Computed values

At the r2SCAN ΔSCF on r2SCAN+rVV10 geometries level, a surface Zn atom (bonded to 3 O, and to F of the adsorbate; level with the adsorbate-free surface's top heavy atom) beside the adsorbed product of the step WF6 → WF5* + F* on clean wurtzite ZnO(10-10) (θ = 0.75 nm⁻²) (remark: its lab check passed, but had no case like this; the product may have lower forms) shows a Zn 2p3/2 binding energy shift relative to the substrate peak of 0.26 eV, an initial-state term of ΔE_B(Zn 2p3/2) relative to the substrate line of -0.08 eV and a final-state term of ΔE_B(Zn 2p3/2) relative to the substrate peak of 0.34 eV.